DFT results

HSE06 run on w-aluminium nitride, Al-site Zn (Zn_Al), net spin 2 μB at charge +1 and 1 μB at charge 0 finished: mass-weighted displacement ΔQ between the charge states (+1/0) = 1.29 amu^½ Å, largest displacement of an atom between the charge states (+1/0) = 0.12 Å
HSE06 run on β-gallium sesquioxide (C2/m), O-site As (As_O), on the O site with 4 Ga neighbours at a mean 2.01 Å, net spin 0 μB at charge +3 and 1 μB at charge +2, in a metastable form at charge +2 (remark: it has rearranged away from the named sites; one charge is never the lowest (negative U)) finished: mass-weighted displacement ΔQ between the charge states (+3/+2) = 3.72 amu^½ Å, largest displacement of an atom between the charge states (+3/+2) = 0.33 Å
r2SCAN run on alpha-quartz silicon(IV) oxide, Si-site B neighboring H in an interstitial position (B_Si–H_i), net spin 1 μB at charge -1 and 0 μB at charge -2 (remark: one charge is never the lowest (negative U); it has rearranged away from the named sites; the pair isn't bound at some charges) finished: mass-weighted displacement ΔQ between the charge states (-1/-2) = 4.20 amu^½ Å, largest displacement of an atom between the charge states (-1/-2) = 0.63 Å
DD-r2SCAN run on monoclinic hafnium(IV) oxide (P21/c), B in an interstitial position (B_i), net spin 1 μB at charge -2 and 0 μB at charge -3, in a metastable form at charge -2 (remark: one charge is never the lowest (negative U)) finished: mass-weighted displacement ΔQ between the charge states (-2/-3) = 2.77 amu^½ Å, largest displacement of an atom between the charge states (-2/-3) = 0.22 Å
HISS run on 4H-carborundum (P63mc), Ir in an interstitial position (Ir_i), net spin 0 μB at charge +1 and 1 μB at charge 0 finished: mass-weighted displacement ΔQ between the charge states (+1/0) = 3.16 amu^½ Å, largest displacement of an atom between the charge states (+1/0) = 0.39 Å
DD-r2SCAN run on diamond cubic elemental silicon (Fd-3m), substitutional Pd atom (Pd_Si), net spin 0 μB at charge +2 and 1 μB at charge +1 finished: mass-weighted displacement ΔQ between the charge states (+2/+1) = 2.09 amu^½ Å, largest displacement of an atom between the charge states (+2/+1) = 0.13 Å
DD-r2SCAN run on zinc-blende Si0.5Ge0.5 (F-43m), Si vacancy (V_Si), an ordered alloy, net spin 2 μB at charge 0 and 3 μB at charge -1, in a metastable form at charge 0 (remark: the spin is unsure) finished: mass-weighted displacement ΔQ between the charge states (0/-1) = 2.70 amu^½ Å, largest displacement of an atom between the charge states (0/-1) = 0.12 Å
HSE06 run on wurtzite GaN (P63mc), Rh on Ga's site, net spin 2 μB at charge 0 and 3 μB at charge -1 finished: mass-weighted displacement ΔQ between the charge states (0/-1) = 1.55 amu^½ Å, largest displacement of an atom between the charge states (0/-1) = 0.21 Å
HISS run on β-trisilicon tetranitride (P63/m), Si-site Ir (Ir_Si), net spin 0 μB at charge +1 and 1 μB at charge 0 finished: mass-weighted displacement ΔQ between the charge states (+1/0) = 1.80 amu^½ Å, largest displacement of an atom between the charge states (+1/0) = 0.13 Å
HISS run on monoclinic ZrO2 (P21/c), Cr on Zr's site, net spin 0 μB at charge +2 and 1 μB at charge +1 (remark: the same atoms are lower as another defect; the spin is unsure) finished: mass-weighted displacement ΔQ between the charge states (+2/+1) = 3.51 amu^½ Å, largest displacement of an atom between the charge states (+2/+1) = 0.45 Å
HISS run on InGaZnO4 (P2/m), Ir on Ga's site, with its cations ordered, net spin 1 μB at charge +3 and 0 μB at charge +2 finished: mass-weighted displacement ΔQ between the charge states (+3/+2) = 2.19 amu^½ Å, largest displacement of an atom between the charge states (+3/+2) = 0.11 Å
HISS run on alpha-aluminum(III) oxide (R-3c), Al-site Os (Os_Al), net spin 2 μB at charge +3 and 3 μB at charge +2 finished: mass-weighted displacement ΔQ between the charge states (+3/+2) = 1.16 amu^½ Å, largest displacement of an atom between the charge states (+3/+2) = 0.13 Å
HSE06 run on Si3N4/Si(001) interface with a nearby nitrogen vacancy, 2.1 Å into the amorphous Si3N4 from interface 1, at a site bonded to 3 Si (remark: one site in one model; one charge is only metastable; this method missed its lab check; includes rebonding) finished: mass-weighted displacement ΔQ between the charge states (0/-1) = 9.3 amu^½ Å
HSE06 run on an As dangling bond (backed by two Ga and one Al) near the interface of Al2O3 on As-terminated GaAs(001), 1.0 Å into the GaAs from interface 2, the lower As-terminated (001) face of GaAs against Al2O3 (remark: one site in one model; this method failed its lab check on Si and SiC; includes rebonding) finished: mass-weighted displacement ΔQ between the charge states (+1/-1) = 16.2 amu^½ Å
HSE06 run on interstitial H near the interface of amorphous Al2O3 on amorphous InGaZnO4, 2.1 Å into the amorphous InGaZnO4 from interface 1, bonded to 1 O at charge +1, bonded to 1 Zn at charge -1 (remark: one site in one model; one charge is only metastable; this method missed its lab check; includes rebonding) finished: mass-weighted displacement ΔQ between the charge states (+1/-1) = 23.1 amu^½ Å
HSE06 run on near-interface carbon interstitial in SiO2/4H-SiC(1-100), 0.9 Å into the 4H-SiC from interface 1, bonded to 3 C at charge +2, bonded to 3 C + 1 Si at charge -4 (remark: one site in one model; includes a wider rearrangement of the stack; the defect moves or rebonds away from this site; not converged with the cell's size; an unsure charge correction; this method missed its lab check; includes rebonding) finished: mass-weighted displacement ΔQ between the charge states (0/-2) = 11.6 amu^½ Å
HSE06 run on single oxygen vacancy near the interface between (100)-oriented orthorhombic Hf0.5Zr0.5O2 and the amorphous SiO2 beneath it, 5.7 Å into the amorphous SiO2 from interface 1, at a site bonded to 2 Si (remark: one site in one model; includes a wider rearrangement of the stack; not converged with the cell's size; this method missed its lab check; includes rebonding) finished: mass-weighted displacement ΔQ between the charge states (+2/0) = 21.4 amu^½ Å
HSE06 run on SiO2/Si(111) interface with a nearby oxygen vacancy, 2.5 Å into the amorphous SiO2 from interface 2, at a site bonded to 2 Si (remark: one site in one model; one charge is only metastable; this method missed its lab check; includes rebonding) finished: mass-weighted displacement ΔQ between the charge states (+2/0) = 13.0 amu^½ Å
DD-r2SCAN run on sinoite (disilicon dinitride oxide), H in an interstitial position (H_i), net spin 0 μB at charge +1 and 1 μB at charge 0 (remark: one charge is never the lowest (negative U)) finished: mass-weighted displacement ΔQ between the charge states (+1/0) = 2.05 amu^½ Å, largest displacement of an atom between the charge states (+1/0) = 1.34 Å
DD-r2SCAN run on HfZrO4 (Pc), Ga on Hf's site, net spin 2 μB at charge +1 and 1 μB at charge 0, in a metastable form at charge +1 (remark: the same atoms are lower as another defect) finished: mass-weighted displacement ΔQ between the charge states (+1/0) = 3.29 amu^½ Å, largest displacement of an atom between the charge states (+1/0) = 0.16 Å
HSE06 run on H interstitial near where Al2O3 meets the (0001) face of GaN, 3.7 Å into the amorphous Al2O3 from interface 1, the Ga face, (0001), of GaN against Al2O3, bonded to 1 O at charge +1, bonded to 2 Al at charge -1 (remark: one site in one model; its depth differs with its charge; this method missed its lab check; includes rebonding) finished: mass-weighted displacement ΔQ between the charge states (+1/-1) = 9.6 amu^½ Å
HSE06 run on V_O near the a-Al2O3/a-InGa3Zn2O8 interface, 6.3 Å into the amorphous InGa3Zn2O8 from interface 1, at a site bonded to 1 Ga + 2 In + 1 Zn (remark: one site in one model; one charge is only metastable; the glass itself may hold the carrier; a lower structure may be missing; this method missed its lab check; includes rebonding) finished: mass-weighted displacement ΔQ between the charge states (+2/0) = 15.6 amu^½ Å
HSE06 run on O vacancy near the interface of SiO2 on a Si0.75Ge0.25(001) layer strained to the Si lattice, 2.7 Å into the amorphous SiO2 from interface 1, at a site bonded to 2 Si (remark: one site in one model; one charge is only metastable; not converged with the cell's size; this method missed its lab check; includes rebonding) finished: mass-weighted displacement ΔQ between the charge states (+2/0) = 14.2 amu^½ Å